In5PAs2Sb2 (I-4m2), (100) surface, 6.6 Å film | r²SCAN | electron affinity χ 4.4 eV
La₂RhPtP₂ (P6̄m2), (112̄0) surface plane, film 8.3 angstroms in thickness | r2SCAN+D3(BJ) | workfunction 3.6 eV
Ba₃NbFe₂O₉ (P3̄m1), point defect La_Ba (site 2 of 2), La doping level: 11.1% | r²SCAN | average DOS within approximately ±0.4 eV of the Fermi level 0.138 states/eV per atom | spin polarisation in the vicinity of the Fermi level 56.97 % | total magnetic moment per cell 28 μB | largest atomic spin magnetic moment 3.887 μB
FrZnAs (P6₃/mmc), point defect In_Zn, substitution level 1/8 | r2SCAN+D4 (remark: doubtful) | total magnetic moment per cell 0.222 μB | largest atomic spin magnetic moment 0.028 μB